First-principles data

Calculations on Mo₂GaC MAX phase (+2% [1-100] uniaxial strain, lateral dimensions fixed) with HSE06 yield a mean density of states in a window of roughly ±0.2 eV centred on EF of 0.451 states/eV per atom, a total energy per atom referenced to zero strain of 5.194 meV per atom and a σ_uniaxial (tensile > 0) of 6.064 GPa.
With HSE06, we obtain for Pt2CuZn (P4/mmm) a second-order elastic constant C13 of 168.5 GPa, a second-order elastic constant C33 of 209.0 GPa, a second-order elastic constant C44 of 90.19 GPa, a ν_VRH of 0.345, a longitudinal wave speed cL in a polycrystal of 4.249 km/s and a transverse sound velocity vt of the polycrystalline aggregate of 2.065 km/s.
Calculations on SrNi₂As₂ (I4/mmm) (+3% equibiaxial strain in (100), other strain components zero) with HSE12s yield a mean density of states in a window of roughly ±0.2 eV centred on EF of 0.387 states/eV per atom, a total energy per atom referenced to zero strain of 14.07 meV per atom and a ⟨σ∥⟩ (tension positive) of 3.687 GPa.
With r2SCAN, we obtain for Ga₃AlN₃Sb (Amm2) a volume per atom of 14.6 A^3/atom.